r²SCAN predicts that CrAu4Al [Pmmm] has a compression modulus of 137 GPa.

r²SCAN predicts that NbGaSi [Cmcm] has a compression modulus of 159 GPa.